Simulation summary

crystal & symmetry & case & theory & remark & result \\
\hline
Hf$_{2}$SnSiO$_{8}$ & I$\bar{4}$m2, tetragonal & boron atom occupying a silicon lattice site, 1 in 4 & DFT-PBEsol & doubtful: it includes the strain energy of another functional's geometry & substitution energy 3.69 eV \\
Mo$_{2}$WTe$_{6}$ & - & sheet & DFT (LDA) & - & electron affinity 3.89 eV \\